Simulation summary

gaseous Zn(NMe2) (name: (dimethylamido)zinc) was studied in G0W0@ωB97X-D3(BJ)//ωB97X-D3(BJ) (remark: not checked against measurements), where its BE of occupied level 7 (levels counted from the highest, degeneracies grouped) equals 13.5 eV, its BE of occupied level 8 (levels counted from the highest, degeneracies grouped) equals 14.6 eV, its BE of occupied level 9 (levels counted from the highest, degeneracies grouped) equals 15.1 eV, its BE of occupied level 10 (levels counted from the highest, degeneracies grouped) equals 15.3 eV, its BE of occupied level 11 (levels counted from the highest, degeneracies grouped) equals 15.4 eV and its BE of occupied level 12 (levels counted from the highest, degeneracies grouped) equals 16.9 eV. Within G0W0@ωB97X-D3(BJ)//ωB97X-D3(BJ), gaseous AlH(iPr) (name: hydrido(isopropyl)aluminium) (remark: not checked against measurements) is found to have a BE of occupied level 7 (levels counted from the highest, degeneracies grouped) of 13.0 eV, a BE of occupied level 8 (levels counted from the highest, degeneracies grouped) of 13.8 eV, a BE of occupied level 9 (levels counted from the highest, degeneracies grouped) of 14.2 eV, a BE of occupied level 10 (levels counted from the highest, degeneracies grouped) of 15.3 eV, a BE of occupied level 11 (levels counted from the highest, degeneracies grouped) of 15.7 eV and a BE of occupied level 12 (levels counted from the highest, degeneracies grouped) of 19.1 eV. gaseous BMe(NH2)2 (name: diamino(methyl)borane) was studied in G0W0@ωB97X-D3(BJ)//ωB97X-D3(BJ), where its BE of occupied level 7 (levels counted from the highest, degeneracies grouped) equals 16.9 eV and its BE of occupied level 8 (levels counted from the highest, degeneracies grouped) equals 17.6 eV. gaseous Cu(acac)(SMe2) (name: (acetylacetonato)(dimethyl sulfide)copper) was studied in G0W0@ωB97X-D3(BJ)//ωB97X-D3(BJ) (remark: not checked against measurements), where its BE of occupied level 7 (levels counted from the highest, degeneracies grouped) equals 10.0 eV, its BE of occupied level 8 (levels counted from the highest, degeneracies grouped) equals 10.7 eV, its BE of occupied level 9 (levels counted from the highest, degeneracies grouped) equals 11.7 eV, its BE of occupied level 10 (levels counted from the highest, degeneracies grouped) equals 12.4 eV, its BE of occupied level 11 (levels counted from the highest, degeneracies grouped) equals 12.7 eV and its BE of occupied level 12 (levels counted from the highest, degeneracies grouped) equals 13.1 eV.